| compound | space group | system | functional | remark | isotropic ²⁹Si hyperfine coupling a [MHz] | axial ²⁹Si hyperfine coupling b (A∥ = a + 2b) [MHz] |
|---|---|---|---|---|---|---|
| 3C-SiC | - | beryllium at the silicon position (Be_{Si}), 3C polytype, charge -1, spin 1/2, about C3v symmetry, nucleus: Si with 4 C at 1.86 to 1.90 Å, 4.87 Å from the atom with the most spin, mean of 3 alike | r2SCAN on HSE06 geometries | the isotropic part lacks core polarization | -5.31 | -1.71 |
| diamond cubic Si | Fd-3m, No. 227 | sulfur–arsenic defect pair (S_{Si}–As_{Si}), charge 0, spin 1/2, about Cs symmetry, nucleus: Si with 1 S at 2.28 Å and 3 Si at 2.33 to 2.36 Å, 3.95 Å from the atom with the most spin | PBEsol on HSE06 geometries | the cell is far too small for this state; the isotropic part lacks core polarization | -16.0 | -6.44 |